formula, symmetry, theory, result, experiment
Sc2W5O2, #139, r²SCAN+rVV10, magnetic moment per atom 0.00 μB per atom, -
Ti4Au3N2, #194, r²SCAN, bulk modulus K 179 GPa, -
LiMgGeSe3, #162, r²SCAN, formation energy -1.02 eV atom⁻¹, -
GeS, #142, r²SCAN+rVV10, formation energy -0.23 eV atom⁻¹, "GeS (orthorhombic, Pnma): formation enthalpy -69 kJ/mol"
ikunolite (Bi4S3), -, r²SCAN+rVV10, mass density 7.76 g/cc; decomposition energy (negative if stable) 42 meV/atom; cohesive energy (E_coh) 3.06 eV atom⁻¹; DOS at the Fermi level 0.12 per eV per atom, density 7.97 g/cm³ (ikunolite)
CaPbO2, #15, r²SCAN, calculated Eg^dir 1.57 eV, -
Ru7RhGe12, #18, r²SCAN, shear modulus μ 88 GPa; E 228 GPa, -
Ti6Sn3C4, P-6m2, r²SCAN, atomic volume 14.2 A^3/atom, -